Calculated properties

DFT-r2SCAN run on Au₃Pd₄V₂ (space group Immm, No. 71) finished: compression modulus = 165 GPa
r²SCAN+U+rVV10 run on Mn7OF18 (space group P-1) finished: compression modulus = 18 GPa
DFT-r2SCAN run on Pd₆Co₂B (space group Fm3̄m, No. 225) finished: compression modulus = 174 GPa
DFT-r2SCAN run on Fe₂YGe₂ (space group I4/mmm, No. 139) finished: compression modulus = 113 GPa
DFT-r2SCAN run on AlRuMnV (space group F4̄3m, No. 216) finished: compression modulus = 161 GPa
DFT-r2SCAN run on InTiCo₂ (space group P6₃/mmc, No. 194) finished: compression modulus = 137 GPa
DFT-PBEsol run on SrCoSi (space group P4/nmm) finished: compression modulus = 41 GPa
r²SCAN+U run on La2CuAlO6 (space group P21/c) finished: compression modulus = 140 GPa